First-principles data

LDA predicts that Rb$_{2}$PdSe$_{2}$ in Immm has an atomic volume of 27 Å^3/atom.